DFT results

Task: estimate the r2SCAN meta-GGA result for YTi2Ga4 (space group I4/mmm).
Answer: main component V_zz of the EFG tensor at Y 7.71 ×10²¹ V/m², asymmetry parameter of the electric field gradient at Y 0.00, main component V_zz of the EFG tensor at Ti -2.40 ×10²¹ V/m², asymmetry parameter of the electric field gradient at Ti 0.00, magnitude of the Ti quadrupole coupling constant 14.3 MHz and highest pure quadrupole resonance frequency of titanium 3.07 MHz

Q: What does r2SCAN meta-GGA give for Al3Cu2IrY3 (space group #189)?
A: The main component V_zz of the EFG tensor at Al is -2.03 ×10²¹ V/m², the asymmetry parameter of the electric field gradient at Al is 0.86, the magnitude of the Al quadrupole coupling constant is 7.20 MHz and the highest pure quadrupole resonance frequency of aluminum is 1.95 MHz.

Task: estimate the r²SCAN+rVV10 result for CrK2NpTe4 (space group #10).
Answer: main component V_zz of the EFG tensor at Cr 0.43 ×10²¹ V/m², asymmetry parameter of the electric field gradient at Cr 0.15, magnitude of the Cr quadrupole coupling constant 1.56 MHz and highest pure quadrupole resonance frequency of chromium 0.781 MHz

Q: What does r2SCAN meta-GGA give for Au2Cu2Pd (space group #36)?
A: The main component V_zz of the EFG tensor at Pd is -1.42 ×10²¹ V/m², the asymmetry parameter of the electric field gradient at Pd is 0.63, the magnitude of the Pd quadrupole coupling constant is 22.7 MHz and the highest pure quadrupole resonance frequency of palladium is 6.39 MHz.

Task: estimate the r2SCAN meta-GGA result for Ni2Rh5Y2Zn (space group #127).
Answer: main component V_zz of the EFG tensor at Zn -3.99 ×10²¹ V/m², asymmetry parameter of the electric field gradient at Zn 0.00, magnitude of the Zn quadrupole coupling constant 11.8 MHz and highest pure quadrupole resonance frequency of zinc 3.53 MHz

Q: What does r2SCAN meta-GGA give for In5Mg2Rh (space group #63)?
A: The main component V_zz of the EFG tensor at Mg is 1.53 ×10²¹ V/m², the asymmetry parameter of the electric field gradient at Mg is 0.51, the magnitude of the Mg quadrupole coupling constant is 7.36 MHz, the highest pure quadrupole resonance frequency of magnesium is 2.11 MHz, the main component V_zz of the EFG tensor at Rh is -3.71 ×10²¹ V/m² and the asymmetry parameter of the electric field gradient at Rh is 0.52.

Task: estimate the r2SCAN meta-GGA result for AuCaSi2 (space group #11).
Answer: main component V_zz of the EFG tensor at Ca 0.93 ×10²¹ V/m², asymmetry parameter of the electric field gradient at Ca 0.55, magnitude of the Ca quadrupole coupling constant 0.916 MHz and highest pure quadrupole resonance frequency of calcium 0.190 MHz

Task: estimate the r2SCAN meta-GGA result for Ag2AsO4Rb (space group #121).
Answer: main component V_zz of the EFG tensor at As -0.054 ×10²¹ V/m², asymmetry parameter of the electric field gradient at As 0.00, magnitude of the As quadrupole coupling constant 0.407 MHz, highest pure quadrupole resonance frequency of arsenic 0.203 MHz, main component V_zz of the EFG tensor at O 11.8 ×10²¹ V/m² and asymmetry parameter of the electric field gradient at O 0.55

Q: What does r2SCAN meta-GGA give for Co2RhW (space group #63)?
A: The main component V_zz of the EFG tensor at Rh is -2.19 ×10²¹ V/m² and the asymmetry parameter of the electric field gradient at Rh is 0.53.

Q: What does r2SCAN meta-GGA give for Sr3Ce2ThN6 (space group C2/m)?
A: The main component V_zz of the EFG tensor at Ce is 15.7 ×10²¹ V/m², the asymmetry parameter of the electric field gradient at Ce is 0.00, the main component V_zz of the EFG tensor at Th is 41.9 ×10²¹ V/m², the asymmetry parameter of the electric field gradient at Th is 0.01, the magnitude of the Th quadrupole coupling constant is 3151 MHz and the highest pure quadrupole resonance frequency of thorium is 945 MHz.

Q: What does r²SCAN+U give for Ni3O12Rh4Sr (space group #204)?
A: The main component V_zz of the EFG tensor at Sr is 0.00 ×10²¹ V/m², the main component V_zz of the EFG tensor at Ni is 19.3 ×10²¹ V/m², the asymmetry parameter of the electric field gradient at Ni is 0.14, the magnitude of the Ni quadrupole coupling constant is 75.5 MHz, the highest pure quadrupole resonance frequency of nickel is 37.9 MHz and the main component V_zz of the EFG tensor at Rh is 3.73 ×10²¹ V/m².

Task: estimate the r2SCAN meta-GGA result for ordered Ga0.75Al0.25N (space group #8).
Answer: main component V_zz of the EFG tensor at Al 0.33 ×10²¹ V/m², asymmetry parameter of the electric field gradient at Al 0.35, magnitude of the Al quadrupole coupling constant 1.16 MHz and highest pure quadrupole resonance frequency of aluminum 0.339 MHz